crystal, symmetry, theory, result
Y2PdTe, Cmcm, r2SCAN+rVV10, volume-normalised absorption cross-section of a small spherical particle in water over 400–700 nm 17 μm²/μm³; volume-normalised absorption cross-section of a small spherical particle in water over 700–1350 nm 10 μm²/μm³
C36H34CoN2O6, P-1, r2SCAN+rVV10, Co atomic magnetic moment μ(Co) 2.57 μ_B
Na4SnO4, P-1, r2SCAN shifted to the HSE06 gap, index of refraction at 589 nm along a principal axis tilted 28° from a 1.69; refractive index for 589 nm light polarised at an angle of 38° to the b-axis 1.69; refractive index at 589 nm at 17° to the c axis 1.73
ScV2Al4, I4/mmm, DFT (r2SCAN), N(E_F) 0.36 per eV per atom
Ca2Rh3Ga5, Ibam, DFT (r2SCAN), color coordinate L* 78; CIE 1976 a* coordinate 1; colour coordinate b* 6; C* 6
YAg7Al5, Imm2, DFT (r2SCAN), N(E_F) 0.31 per eV per atom
Mg3Cr4(PO4)6, P-1, r2SCAN+U, bulk modulus B_0 137 GPa
Mn2Pt5Si, Pbam, DFT (r2SCAN), magnetic moment per atom 0.0 μ_B/atom